Calculations on CoSi2 (cobalt disilicide) (#225) (fluorite lattice, pulled along [221], free to deform laterally and in shear) with DFT (r2SCAN) yield an interatomic distance for the most elongated Si–Si neighbor pair under 0% tensile strain of 2.656 angstrom, an interatomic distance for the most elongated Si–Si neighbor pair under 1% tensile strain of 2.676 angstrom, an interatomic distance for the most elongated Si–Si neighbor pair under 2.5% tensile strain of 2.707 angstrom, an interatomic distance for the most elongated Si–Si neighbor pair under 5% tensile strain of 2.767 angstrom, an interatomic distance for the most elongated Si–Si neighbor pair under 7.5% tensile strain of 2.842 angstrom and an interatomic distance for the most elongated Si–Si neighbor pair under 8.8% tensile strain of 2.883 angstrom.
With DFT (r2SCAN), we obtain for Si (silicon) (#227) ([100] tensile deformation with full transverse and shear relaxation) an interatomic distance for the most elongated Si–Si neighbor pair under 27.5% tensile strain of 2.525 angstrom, an interatomic distance for the most elongated Si–Si neighbor pair under 30% tensile strain of 2.535 angstrom and an interatomic distance for the most elongated Si–Si neighbor pair under 32.5% tensile strain of 2.534 angstrom.